Calculated properties

[rev-vdW-DF2] ordered PbTe0.5S0.5 in P4/mmm, No. 123: bulk modulus = 44 GPa